First-principles data

Compound, Symmetry, System, Method, Remark, Surface energy per unit area [J/m^2]
TiRhSi, Pnma, (101) surface, r2SCAN, -, 2.22
PbZrO4(001), #88, -, r2SCAN, -, 1.00
Cu2MgSiS4(120), #31, -, r2SCAN+rVV10, -, 0.50
Li3PrS3, R-3, (10-11) surface, r2SCAN, -, 0.54
Cs2I3O8(IO3), #173, (0001) surface, r2SCAN, may be polar, 0.39
Ca2BeSi2O7(102), #113, -, r2SCAN, -, 1.23
Nb3BeC(130), #63, -, r2SCAN, -, 2.56
dolomite calcium magnesium carbonate(10-14), #148, -, r2SCAN, -, 0.56
Ba2MnZn2Sb2O2(103), #139, -, r2SCAN, -, 0.56
NaInS2(10-14), #166, -, r2SCAN, -, 0.34
ordered Hf0.75Zr2.25O(10-14), #155, -, r2SCAN, -, 2.06
Hf5Al3N(10-11), #193, -, r2SCAN, -, 2.08
CaSc4Au5(111), #123, -, r2SCAN, -, 1.16
Ba4Ti3O10(010), #42, -, r2SCAN, -, 0.42
lead tetraborate(100), #31, -, r2SCAN, -, 0.90
PbVO3(001), #99, -, r2SCAN, may be polar, 0.66
MgCd2Se3(100), #44, -, r2SCAN, -, 0.43
SrZnF4(001), #88, -, r2SCAN, -, 0.54
Mo3Pd2N(321), #213, -, r2SCAN, -, 2.59
In4Bi3As(100), #215, -, r2SCAN+rVV10, -, 0.52
Er2(SO4)3(100), #60, -, r2SCAN, -, 0.51
Zn2HfO4(110), #91, -, r2SCAN, -, 1.16
BeSnAsP, Cc, (021) surface, r2SCAN, -, 0.94
W5N6, P63/mcm, (21-30) surface, r2SCAN+rVV10, -, 3.36